Calculated properties

When the transition state of the gas-phase ligand exchange Co(EtCp)2 + AlH3 → CoH(EtCp) + AlH2(EtCp) (doublet path, step 2 of 2) is calculated with ωB97X-D3(BJ), the Co-C distance (bond that the reaction breaks) is 2.36 Å, the Co-C Mayer bond order (bond that the reaction breaks) is 0.57, the Al-H distance (bond that the reaction breaks) is 1.74 Å, the Al-H Mayer bond order (bond that the reaction breaks) is 0.52, the Co-H distance (bond that the reaction forms) is 1.59 Å and the Co-H Mayer bond order (bond that the reaction forms) is 0.47.